First-principles data

Mg3HfPt12 [P4/mmm]; DFT (r2SCAN); Hf 5d partial density of states at the Fermi level per eV per Hf atom: 0.25; Pt 5d partial density of states at the Fermi level per eV per Pt atom: 0.82
AgNiSe2 [P63/mmc]; DFT (r2SCAN); Ag 4d partial density of states at the Fermi level per eV per Ag atom: 0.057; Ni 3d partial density of states at the Fermi level per eV per Ni atom: 0.45; Se 4p partial density of states at the Fermi level per eV per Se atom: 0.53
Eu$_{3}$IrO$_{7}$ [Cmcm, orthorhombic]; DFT (r2SCAN); Eu 5d partial density of states at the Fermi level per eV per Eu atom: 0.047; Eu 4f partial density of states at the Fermi level per eV per Eu atom: 1.38; Ir 5d partial density of states at the Fermi level per eV per Ir atom: 0.83; O 2p partial density of states at the Fermi level per eV per O atom: 0.17
MgRh$_{2}$Sb [I4/mmm, tetragonal]; DFT (r2SCAN); Rh 4d partial density of states at the Fermi level per eV per Rh atom: 0.41; Sb 5s partial density of states at the Fermi level per eV per Sb atom: 0.069; Sb 5p partial density of states at the Fermi level per eV per Sb atom: 0.27
Fe$_{3}$GaB [C2/m, monoclinic]; DFT (r2SCAN); Fe 3d partial density of states at the Fermi level per eV per Fe atom: 0.46; Ga 4s partial density of states at the Fermi level per eV per Ga atom: 0.034; Ga 4p partial density of states at the Fermi level per eV per Ga atom: 0.15; B 2p partial density of states at the Fermi level per eV per B atom: 0.14
Mg$_{2}$CuIn [Amm2, orthorhombic]; DFT (r2SCAN); Cu 3d partial density of states at the Fermi level per eV per Cu atom: 0.055; In 5s partial density of states at the Fermi level per eV per In atom: 0.064; In 5p partial density of states at the Fermi level per eV per In atom: 0.45
BiScS$_{2}$ [C2/c, monoclinic]; r2SCAN+rVV10; Bi 6s partial density of states at the Fermi level per eV per Bi atom: 0.026; Bi 6p partial density of states at the Fermi level per eV per Bi atom: 0.40; Sc 3d partial density of states at the Fermi level per eV per Sc atom: 0.025; S 3p partial density of states at the Fermi level per eV per S atom: 0.018
Hf3AuIn2 [P4/mmm]; DFT (r2SCAN); Hf 5d partial density of states at the Fermi level per eV per Hf atom: 0.85; Au 5d partial density of states at the Fermi level per eV per Au atom: 0.12; In 5s partial density of states at the Fermi level per eV per In atom: 0.013; In 5p partial density of states at the Fermi level per eV per In atom: 0.14
Rh$_{2}$GaAl$_{8}$ [C2/m, monoclinic]; DFT (r2SCAN); Rh 4d partial density of states at the Fermi level per eV per Rh atom: 0.20; Ga 4s partial density of states at the Fermi level per eV per Ga atom: 0.028; Ga 4p partial density of states at the Fermi level per eV per Ga atom: 0.25; Al 3p partial density of states at the Fermi level per eV per Al atom: 0.17
Ag$_{2}$Zn$_{3}$Al$_{7}$ [P2/m, monoclinic]; DFT (r2SCAN); Ag 4d partial density of states at the Fermi level per eV per Ag atom: 0.053; Zn 3d partial density of states at the Fermi level per eV per Zn atom: 0.011; Al 3p partial density of states at the Fermi level per eV per Al atom: 0.29
Cr$_{5}$Rh$_{6}$Pd [Immm, orthorhombic]; DFT (r2SCAN); Cr 3d partial density of states at the Fermi level per eV per Cr atom: 0.69; Rh 4d partial density of states at the Fermi level per eV per Rh atom: 0.66; Pd 4d partial density of states at the Fermi level per eV per Pd atom: 0.40
Hf$_{2}$RhZn [P4/mmm, tetragonal]; DFT (r2SCAN); Hf 5d partial density of states at the Fermi level per eV per Hf atom: 0.64; Rh 4d partial density of states at the Fermi level per eV per Rh atom: 0.48; Zn 3d partial density of states at the Fermi level per eV per Zn atom: 0.011
V$_{3}$MnRu$_{2}$ [P4/mmm, tetragonal]; DFT (r2SCAN); V 3d partial density of states at the Fermi level per eV per V atom: 0.99; Mn 3d partial density of states at the Fermi level per eV per Mn atom: 0.49; Ru 4d partial density of states at the Fermi level per eV per Ru atom: 0.63
Rh$_{5}$Ge$_{2}$As [Pbam, orthorhombic]; DFT (r2SCAN); Rh 4d partial density of states at the Fermi level per eV per Rh atom: 0.54; Ge 4s partial density of states at the Fermi level per eV per Ge atom: 0.020; Ge 4p partial density of states at the Fermi level per eV per Ge atom: 0.13; As 4s partial density of states at the Fermi level per eV per As atom: 0.025; As 4p partial density of states at the Fermi level per eV per As atom: 0.13
AgP$_{2}$ [C2/m, monoclinic]; DFT (r2SCAN); Ag 4d partial density of states at the Fermi level per eV per Ag atom: 0.014; P 3p partial density of states at the Fermi level per eV per P atom: 0.041
CaNiGeSi2 [I4mm]; DFT (r2SCAN); Ca 3d partial density of states at the Fermi level per eV per Ca atom: 0.12; Ni 3d partial density of states at the Fermi level per eV per Ni atom: 0.26; Ge 4s partial density of states at the Fermi level per eV per Ge atom: 0.017; Ge 4p partial density of states at the Fermi level per eV per Ge atom: 0.30; Si 3p partial density of states at the Fermi level per eV per Si atom: 0.20